Calculated properties

Within HSE, Li₂RaBaH₆ [P6₃/mmc] is found to have a calculated minimum direct energy gap of 4.07 eV.
La₂PdZn [Fm-3m] was studied in r²SCAN, where its magnetic moment per atom equals 0.00 μ_B/atom.
Within PET-MAD, by classical dynamics, TlCuSc₂Se₄ [R3m] (element: Cu, temperature: 600, vacancies: 0) is found to have an activation energy for Cu diffusion in the perfect crystal from MD with a universal potential of 0.28 eV.
Within PBE with saddles, Cu–0.102 at.% Ag alloy (80 nm grain size, Σ5(310) GBs) is found to have an in-grain solute concentration c_g of 0.002 at% and a ΔE_seg of -0.693 eV.